First-principles data

1. Ni₃Rb₂S₄ (space group Fmmm): MACE-MPA-0 (machine-learned potential) formation enthalpy -0.73 eV atom⁻¹
2. GaOTi₃(110) (space group Cmcm), slab thickness = 11.8 Å: DFT (PBEsol) workfunction 3.58 eV